First-principles data

Task: estimate the PBEsol result for W3Mo2 in C2/m.
Answer: density of electronic states g(E) within roughly 0.2 eV on either side of the Fermi level 0.531 states/eV per atom

Q: What does PBE give for V2TaNbO8 in C222 (-4.5% biaxial strain in the (001) plane, other dimensions held)?
A: The mean distance to the closest neighbouring atom is 1.933 Å, the min. O–1NN distance is 1.932 Å and the maximum first-shell O–neighbour separation r_max is 2.015 Å.

Task: estimate the PBE+U result for Gd3Ni7BC in P63/mmc.
Answer: maximum site-projected spin moment 6.950 Bohr magnetons

Task: estimate the PBE+D3(BJ) result for WS2 in P63/mmc (at 1 GPa).
Answer: change in cell volume -1.743 %

Task: estimate the PBEsol result for LiCrPBr in P3m1 (+3% equibiaxial strain in (0001)).
Answer: computed energy band gap 0.32 eV

Q: What does PBE give for CdZn in P-6m2?
A: The density of electronic states g(E) within roughly 0.2 eV on either side of the Fermi level is 0.299 states/eV per atom and the average v_F is 12.50 10⁵ m/s.

Task: estimate the MEAM (force field) result for MnFe3 in P2/m.
Answer: bulk modulus B_0 160 GPa

Q: What does MACE-MPA-0 (machine-learned potential) give for TiWAl in P-6m2?
A: The volume is 15.8 Å³ per atom.

Q: What does PBE give for Mn6GaBi in P-6m2 (uniaxial [0001] strain of -0.8%)?
A: The volume is 13.5 Å³ per atom.

Q: What does r2SCAN give for In2Ga3AlSb6 in Pmm2 (remark: doubtful: it includes the strain energy of another functional's geometry)?
A: The formation energy from the elements is -0.22 eV/atom.

Q: What does PET-OMAD-S (machine-learned potential) give for Zn3InAlO6 in R3m (-3% biaxial strain in the (0001) plane)?
A: The strain energy is 18.16 meV per atom and the average in-plane stress (tensile positive) is -8.807 GPa.

Q: What does LDA give for Ge5S4Se in I4/mmm?
A: The formation energy from the elements is -0.32 eV/atom.

Q: What does rVV10 give for YScAlN3 in Amm2 (remark: doubtful: it includes the strain energy of another functional's geometry)?
A: The formation energy from the elements is -1.45 eV/atom.

Task: estimate the PBE result for Lu8CoGa3 in P63mc.
Answer: magnetization M 0.00 μB/atom

Task: estimate the PBEsol result for Mg2SnSiN4 in I-4 (-3% equibiaxial strain in (100)).
Answer: average electron effective mass 0.27 m_e

Task: estimate the rSCAN result for Pt3Cd3Sn2 in Pmm2.
Answer: density of electronic states g(E) within roughly 0.2 eV on either side of the Fermi level 0.348 states/eV per atom

Task: estimate the PBEsol result for Ti8Si5Ge3 in P2/m (+4.5% equibiaxial strain in (001)) (remark: doubtful).
Answer: maximum first-shell Ti–neighbour separation r_max 3.243 Å

Task: estimate the PBE+U result for BaCr2Ga2O7 in C2/c.
Answer: maximum site-projected spin moment 2.940 Bohr magnetons

Task: estimate the LDA result for Zr2InS3 in P-3m1.
Answer: density of electronic states g(E) within roughly 0.2 eV on either side of the Fermi level 0.486 states/eV per atom

Q: What does MACE-MPA-0 (machine-learned potential) give for Ta2Nb3C5 in C2/m?
A: The volume is 11.3 Å³ per atom.

Q: What does PBE give for MgHg2PbO4 in Pmmm (at 3 GPa)?
A: The computed energy band gap is 0.00 eV.

Task: estimate the optB88-vdW result for BN in P63/mmc (+1.2% biaxial strain in the (0001) plane) (remark: doubtful).
Answer: directionally averaged hole effective mass (harmonic mean) 1.196 m_e

Q: What does r²SCAN+D4 give for SrBeO2 in Cmcm?
A: The average electron effective mass is 0.53 m_e.

Task: estimate the PBEsol result for YTaO4 in P21 (strained +1.12% in shear between [001] and [010]).
Answer: average electron effective mass 1.39 m_e